Calculations on a substitutional W impurity at the Nb site in Sc2NbSi2 [#127] (1 in 6) with MS-B86bl (remark: doubtful: it includes the strain energy of another functional's geometry) yield a substitution energy of 0.56 eV.
With DFT-r2SCAN, we obtain for Ru substituting for Ta (site 2 of 2) in Bi4Ta2O11 [P-1] (1 in 4) a net spin moment of the cell of 3 μB.
With DFT-HSE06, we obtain for Na substituting for Al in purple plague (AuAl2) [Fm-3m] (12.5% Na) a density of states within about 0.4 eV of the Fermi level of 0.294 states/eV per atom.
With WC, we obtain for the (001) surface of Ba2Si [Pnma] (14.9 Å film) an ionization energy of 2.04 eV.